DFT results

We ran PBE+D3(BJ) on AlBNP (space group P-6m2) (under biaxial strain of +1.5% in the (0001) plane) and found that its unit-cell parameter a is 3.208 Å, its c-axis length is 6.447 Å, its mass density is 2.392 g/cm³, its ⟨dNN⟩ is 1.852 Å, its shortest N nearest-neighbour distance is 1.852 Å and its distance from N to its farthest first-shell neighbor is 1.852 Å. When TaNbCN (space group P3m1) (+1.5% uniaxial strain along [0001]) is calculated with PBEsol, the unit-cell parameter a is 3.212 Å, the c-axis length is 5.965 Å, the mass density is 9.344 g/cm³, the ⟨dNN⟩ is 2.040 Å, the shortest C nearest-neighbour distance is 2.038 Å and the distance from C to its farthest first-shell neighbor is 2.080 Å. We ran r²SCAN+rVV10 on hexagonal BN and found that its unit-cell parameter a is 2.501 Å, its c-axis length is 6.532 Å, its mass density is 2.329 g/cm³ and its ⟨dNN⟩ is 1.444 Å. As measured, it has a = 2.504, c = 6.66 Å (h-BN, 298 K, X-ray structural analysis) and a density of 2.25 g/cm³ (layered, graphite-like). When Nb2TaHfN4 (space group P2/m) is calculated with LDA, the unit-cell parameter a is 5.375 Å, the unit-cell parameter b is 3.093 Å, the c-axis length is 5.375 Å, the mass density is 11.84 g/cm³, the ⟨dNN⟩ is 2.180 Å and the conventional unit-cell parameter β is 109.4 deg. We ran PBEsol on FePtPdNi (space group P2/m) (+1.5% uniaxial strain along [100]) and found that its unit-cell parameter a is 4.577 Å, its unit-cell parameter b is 2.672 Å, its c-axis length is 4.529 Å, its mass density is 13.11 g/cm³, its ⟨dNN⟩ is 2.629 Å and its shortest Ni nearest-neighbour distance is 2.629 Å. We ran PBEsol on Fe3Co3Pd2Ni4 (space group Cm) (+1.2% uniaxial strain along [100]) and found that its unit-cell parameter a is 4.417 Å, its unit-cell parameter b is 7.550 Å, its c-axis length is 8.372 Å, its mass density is 9.574 g/cm³, its ⟨dNN⟩ is 2.477 Å and its shortest Ni nearest-neighbour distance is 2.460 Å. When NaKGeAs2 (space group Ima2) is calculated with PBE, the unit-cell parameter a is 6.645 Å, the unit-cell parameter b is 6.796 Å, the c-axis length is 12.92 Å, the mass density is 3.239 g/cm³ and the ⟨dNN⟩ is 2.792 Å. When BiRuO3 (space group P4mm) (at 20 GPa) is calculated with rev-vdW-DF2, the unit-cell parameter a is 3.903 Å, the c-axis length is 3.788 Å, the mass density is 10.30 g/cm³, the ⟨dNN⟩ is 2.026 Å, the shortest Ru nearest-neighbour distance is 1.893 Å and the distance from Ru to its farthest first-shell neighbor is 1.980 Å.